Computed values

crystal & space group & case & method & remark & result \\
\hline
cubic tribarium silicate (Ba₃SiO₅) & P-43m, #215 & Al replacing Si (AlSi), 1 out of 4 & r2SCAN+D4 & - & net spin moment of the cell 1 μB; largest spin moment on one atom 0.234 μB \\
MgCdSSe & Cm & - & PET-OMAD-S (machine-learned potential) & - & shear modulus (Hill average) 14.85 GPa; Young's modulus (Hill average) 40.72 GPa; Poisson's ratio (Hill average) 0.371; longitudinal speed of sound in a polycrystal 4.218 km/s; transverse speed of sound in a polycrystal 1.913 km/s; elastic Debye temperature 218.6 K \\
tetragonal LaPd₄P₂ & P4₂/mnm, #136 & C replacing P (CP), 1 out of 8 & DFT (PBEsol) & - & substitution energy 4.0 eV \\
monoclinic MgY₂Zn₄ & C2/m, #12 & - & r2SCAN+D3(BJ)-ATM & - & calculated band gap 0.0 eV \\
tetragonal Ta₂VW₃ & P4/mmm, #123 & - & HSE06 hybrid DFT & - & calculated band gap 0.0 eV \\
Z phase (NbCrN) & - & (110) surface plane, film 10.6 angstroms in thickness & DFT (PBEsol) & - & work function 3.9 eV \\
PoI4 & P-1 & S substituting for I (2-fold site), 1 in 24 & r2SCAN+D4 & doubtful: it includes the strain energy of another functional's geometry & substitution energy 1.6 eV \\
wurtz-stannite Ag₂CdSiS₄ & - & Sb replacing Si (SbSi), 1 out of 4 & HSE06 hybrid DFT & - & calculated gap between filled and empty levels 0.599 eV; net spin moment of the cell 1 μB; largest spin moment on one atom 0.208 μB \\
tetragonal ordered Sn₀.₂₅Ge₀.₇₅ & I-42d, #122 & Sb replacing Sn (SbSn), 1 out of 8 & r2SCAN+SOC & doubtful: it includes the strain energy of another functional's geometry & substitution energy 0.6 eV \\
tetragonal HfZr₄C₄N & I4/mmm, #139 & - & MACE-MPA-0 (machine-learned potential) & without LO-TO splitting & highest zone-center phonon frequency 574 cm⁻¹ \\
monoclinic cobalt trichloride (CoCl₃) & C2/m, #12 & - & HSE06 hybrid DFT & - & calculated widest gap near the Fermi level 3.290 eV; calculated gap between filled and empty levels 3.290 eV \\
rhombohedral La₂ZnCrO₆(11-20) & R-3, #148 & film 11.1 angstroms in thickness & HSEsol & - & calculated band gap 2.0 eV \\
tetragonal Ta₂MoO₆(001) & P4₂/mnm, #136 & film 17.0 angstroms in thickness & vdW-DF-cx & doubtful: it includes the strain energy of another functional's geometry & surface energy 2.5 J/m² \\
cubic ScHfCo₄ & F-43m, #216 & - & HSE12s & - & density of states within about 0.4 eV of the Fermi level 0.747 states/eV per atom \\
orthorhombic RbKAuSb & Amm2, #38 & Pb replacing Au (PbAu), 1 out of 8 & r2SCAN meta-GGA & - & calculated widest gap near the Fermi level 0.484 eV; calculated gap between filled and empty levels 0.484 eV \\
hexagonal ordered Sn₀.₅Ge₀.₅(10-10) & P6₃/mmc, #194 & 11.2 Å film with H-terminated surfaces & optB88-vdW & - & ionization potential 4.3 eV \\
orthorhombic MnFe₃Co & Imm2, #44 & - & MEAM (force field) & - & shear modulus (Hill average) 51.82 GPa; Young's modulus (Hill average) 141.7 GPa; Poisson's ratio (Hill average) 0.367; longitudinal speed of sound in a polycrystal 5.558 km/s; transverse speed of sound in a polycrystal 2.546 km/s; elastic Debye temperature 376.4 K \\
Sc6Mn3AlGa2C3 & C2/m & - & PET-OMat-S (machine-learned potential) & - & volume 15 Å³ per atom \\
tetragonal Mg₄AlSn(101) & P4/mmm, #123 & film 15.4 angstroms in thickness & PET-MAD-S 1.6 (machine-learned potential) & - & surface energy 0.6 J/m² \\
C54 titanium digermanide & Fddd, #70 & - & r2SCAN meta-GGA & - & density of states within about 0.4 eV of the Fermi level 0.349 states/eV per atom \\
monoclinic MnCoO₄ & C2/m, #12 & freestanding sheet, 3-layer & r2SCAN+D3(BJ) & - & ionization potential 8.2 eV \\
cubic ScZrRh₂ & Fm-3m, #225 & In replacing Zr (InZr), 1 out of 8 & r2SCAN meta-GGA & - & lattice constant a 6.492 Å; mean distance from the doped site to its 8 nearest neighbours 2.859 Å; change in volume per atom -0.280 % \\
monoclinic TaW₂MoSi₈ & C2/m, #12 & neutral C interstitial (Cᵢ), 36 atoms per supercell & r2SCAN meta-GGA & - & density of states within about 0.4 eV of the Fermi level 0.203 states/eV per atom \\
monoclinic InAlTe₂S & Cm, #8 & - & r2SCAN+D3(BJ) & - & mean distance from S to its nearest neighbour 2.310 Å; mean distance from Te to its nearest neighbour 2.614 Å \\